With r2SCAN, we obtain for Zr6C5 in C2/m an E_form of -0.97 eV per atom.

With r2SCAN, we obtain for the (114) Pd₅Ag₂Sn surface in #139 a surface energy per unit area of 1.27 J/m^2.

Calculations on BiSc₃Te₂ in #71 with r2SCAN yield an elongation of the equilibrium crystal shape of 1.02, a flatness of the minimum-surface-energy crystal shape of 1, an area-weighted mean surface energy from the Wulff construction of 0.385 J/m^2, a formation energy of a 5 nm nanoparticle of -1.043 eV per atom and an equilibrium morphology sphericity of 0.81.

Calculations on BaBiBS4 in C2/m with r2SCAN+rVV10 yield an E_form of -1.12 eV per atom.

With r2SCAN, we obtain for FeIr3Al4 in P4/mmm a volume per atom of 12.9 Å³ per atom.

Calculations on the (10-14) surface of HfNbC2 in R-3m with r2SCAN+rVV10 yield a surface energy per unit area of 1.98 J/m^2.

With r2SCAN+rVV10, we obtain for InSbS₃ in #62 an E_form of -0.56 eV per atom.

Calculations on interstitial H in 2H-LiNbSe2 in P63/mmc with the study of a defect (r2SCAN, against HSE06's band edges) yield a ΔE_f of the defect at midgap under optimal growth conditions for its formation of 1.36 eV.

Calculations on ScHBr2 in P63/mmc with rev-vdW-DF2 yield a volume per atom of 19.2 Å³ per atom.

With r2SCAN, we obtain for Zn2BeO3 in Imm2 a mass per unit volume of 5.23 g/cm^3, an energy relative to the most stable decomposition products of 63 meV/atom and a cohesive energy of 4.54 eV per atom.

Calculations on LiHg₁₂ in #204 with r2SCAN+rVV10 yield a net magnetization of 0.00 μB/atom.

Calculations on UOs₂Si₂ in #139 with r2SCAN yield an elastic shear modulus of 101 GPa and a Young's modulus (Y) of 258 GPa.

With r2SCAN+U, we obtain for CsFe(SO4)2 in P-3 a volume per atom of 15.4 Å³ per atom.

With r2SCAN, we obtain for the (10-11) Zr₂RuGa₃ surface in #194 a surface energy per unit area of 1.75 J/m^2.

Calculations on Mg2GeN2 in P42/mbc with r2SCAN yield a bulk elastic modulus of 111 GPa.

Calculations on SrIr₂Ge₂ in #139 with r2SCAN yield an E_form of -0.72 eV per atom.

With r2SCAN+U, we obtain for Fe₃₂O₃₅ in #1 a volume per atom of 10.5 Å³ per atom.

Calculations on Pr₃Au₅In in #31 with r2SCAN yield an E_form of -0.82 eV per atom.

With r2SCAN+rVV10, we obtain for Lu3Ir in Pnma a volume per atom of 24.1 Å³ per atom.

Calculations on Sc₄SbTe₄ in #12 with r2SCAN yield a specific surface energy of the easiest face in its most favourable termination of 0.34 J/m^2 and a work function of the most stable termination of the lowest-energy surface of 4.31 eV.

With the study of a defect (r2SCAN, against HSE06's band edges), we obtain for Co on Sn's site in rutile SnO2 in P42/mnm a ΔE_f of the defect at midgap under optimal growth conditions for its formation of 1.84 eV.

With r2SCAN, we obtain for Cu₂ZnSiSeS₃ in #8 an energy cost of the most favourable interchange of two atoms of different species of 0.22 eV.

Calculations on antiperovskite Sr₃SnO in #221 with r2SCAN+rVV10 yield a mass per unit volume of 4.92 g/cm^3, an energy relative to the most stable decomposition products of -65 meV/atom, a cohesive energy of 4.17 eV per atom and a Fermi-level density of states of 0.00 per eV per atom. Experiment gives it a density of 4.78 g/cm³ (perovskite type).

Calculations on the (001) InSn₃Bi surface in #11 with RPBE yield a surface energy per unit area of 0.20 J/m^2.